Calculations on a cluster of 5 Pt atoms on a single layer of 1T-PtSe$_2$ (putative global minimum, unreacted with the surface) with GGA-PBEsol (remark: the same calculation in r2SCAN+rVV10 missed its lab check; rests on an intact structure that is metastable against reacting with the surface) yield an energy gain per atom on clustering of isolated adatoms (positive if clustering is favourable) of 0.88 eV, a binding energy of one atom to the rest of the adsorbed cluster, relative to an isolated adatom (positive if bound) of 1.44 eV, a formation energy per atom with respect to bulk metal of 1.87 eV and an energy to split into supported clusters of 3 and 2 atoms of 2.02 eV. With r2SCAN+rVV10, we obtain for Ni_4 cluster on β-Si$_3$N$_4$(10$\bar{1}$0) with 4.5 NH$_2$ and 4.5 NH groups per nm² (putative global minimum, unreacted with the surface) (remark: this method missed its lab check; may include a change of the surface itself; an atom lies within the surface) an energy gain per atom on clustering of isolated adatoms (positive if clustering is favourable) of 1.24 eV and a binding energy of one atom to the rest of the adsorbed cluster, relative to an isolated adatom (positive if bound) of 1.72 eV. Calculations on a 5-atom Pt cluster on bare RuO2(110) (lowest form found, unreacted with the surface) with GGA-PBEsol (remark: the same calculation in r2SCAN+rVV10 missed its lab check; the slab's magnetism may be an artefact) yield an energy gain per atom on clustering of isolated adatoms (positive if clustering is favourable) of 1.48 eV, a binding energy of one atom to the rest of the adsorbed cluster, relative to an isolated adatom (positive if bound) of 2.30 eV, a formation energy per atom with respect to bulk metal of 1.26 eV and an energy to split into supported clusters of 3 and 2 atoms of 2.71 eV. Calculations on In_4 on clean TaC(100) (putative global minimum, unreacted with the surface) with GGA-PBEsol (remark: the same calculation in r2SCAN+rVV10 missed its lab check) yield an energy gain per atom on clustering of isolated adatoms (positive if clustering is favourable) of 0.37 eV, a binding energy of one atom to the rest of the adsorbed cluster, relative to an isolated adatom (positive if bound) of 0.62 eV, an energy released per atom on forming the adsorbed cluster from free gas-phase atoms (positive if exothermic) of 2.86 eV and an energy to split into supported clusters of 2 and 2 atoms of 0.43 eV. With r2SCAN+rVV10, we obtain for a 4-atom Nb cluster on monolayer WS2 (lowest form found, unreacted with the surface) (remark: this method missed its lab check; the intact adatom is only metastable) an energy gain per atom on clustering of isolated adatoms (positive if clustering is favourable) of 1.97 eV and a binding energy of one atom to the rest of the adsorbed cluster, relative to an isolated adatom (positive if bound) of 2.77 eV. With RPBE, we obtain for a 4-atom Fe cluster on Ti(0001) (lowest form found, unreacted with the surface) (remark: the same calculation in r2SCAN+rVV10 missed its lab check; the slab's magnetism may be an artefact; its magnetic state differs between methods) an energy gain per atom on clustering of isolated adatoms (positive if clustering is favourable) of 0.16 eV, a formation energy per atom with respect to bulk metal of 0.26 eV, an energy released per atom on forming the adsorbed cluster from free gas-phase atoms (positive if exothermic) of 4.01 eV and an energy to split into supported clusters of 2 and 2 atoms of 0.39 eV. With r2SCAN+rVV10, we obtain for a 3-atom Nb cluster on bare TiN(111), ending in Ti (lowest form found, unreacted with the surface) (remark: this method missed its lab check; the program warned about an electronic state; the slab's magnetism may be an artefact) an energy gain per atom on clustering of isolated adatoms (positive if clustering is favourable) of 0.44 eV and a binding energy of one atom to the rest of the adsorbed cluster, relative to an isolated adatom (positive if bound) of 0.57 eV. Calculations on a 3-atom In cluster on bare β-Mo2N(001) (lowest form found, unreacted with the surface) with GGA-PBEsol (remark: the same calculation in r2SCAN+rVV10 missed its lab check) yield an energy gain per atom on clustering of isolated adatoms (positive if clustering is favourable) of 0.07 eV, a binding energy of one atom to the rest of the adsorbed cluster, relative to an isolated adatom (positive if bound) of 0.34 eV and an energy released per atom on forming the adsorbed cluster from free gas-phase atoms (positive if exothermic) of 3.28 eV. With rev-vdW-DF2, we obtain for the m-WO$_3$(001)-supported Co_6 cluster (bare support) (putative global minimum, unreacted with the surface) (remark: the same calculation in r2SCAN+rVV10 missed its lab check; may include a change of the surface itself; an atom lies within the surface; includes the cost of raising sunken adatoms to the surface) an energy gain per atom on clustering of isolated adatoms (positive if clustering is favourable) of 0.05 eV and a binding energy of one atom to the rest of the adsorbed cluster, relative to an isolated adatom (positive if bound) of -0.30 eV. Calculations on Zn ad-cluster of 3 atoms on Ag(111) (putative global minimum, unreacted with the surface) with GGA-PBEsol (remark: the same calculation in r2SCAN+rVV10 missed its lab check) yield an energy gain per atom on clustering of isolated adatoms (positive if clustering is favourable) of 0.14 eV, a binding energy of one atom to the rest of the adsorbed cluster, relative to an isolated adatom (positive if bound) of 0.39 eV, a formation energy per atom with respect to bulk metal of 0.33 eV and an energy released per atom on forming the adsorbed cluster from free gas-phase atoms (positive if exothermic) of 1.25 eV. Calculations on a 6-atom Re cluster on bare NiAl(110) (lowest form found, unreacted with the surface) with RPBE (remark: the same calculation in r2SCAN+rVV10 missed its lab check) yield an energy gain per atom on clustering of isolated adatoms (positive if clustering is favourable) of 1.86 eV, a binding energy of one atom to the rest of the adsorbed cluster, relative to an isolated adatom (positive if bound) of 2.51 eV, a formation energy per atom with respect to bulk metal of 1.84 eV, an energy released per atom on forming the adsorbed cluster from free gas-phase atoms (positive if exothermic) of 5.21 eV, an energy to split into supported clusters of 4 and 2 atoms of 2.67 eV and an energy to split into supported clusters of 3 and 3 atoms of 3.58 eV. With GGA-PBEsol, we obtain for a 4-atom Sb cluster adsorbed on H-passivated Si(100)-2×1, one H bonded to every dimer atom (putative global minimum, unreacted with the surface) (remark: the same calculation in r2SCAN+rVV10 missed its lab check; a much lower form may have been missed; rests on an intact structure that is metastable against reacting with the surface; the flat form isn't level) an energy gain per atom on clustering of isolated adatoms (positive if clustering is favourable) of 1.80 eV, a binding energy of one atom to the rest of the adsorbed cluster, relative to an isolated adatom (positive if bound) of 3.30 eV and an energy to split into supported clusters of 2 and 2 atoms of 3.20 eV.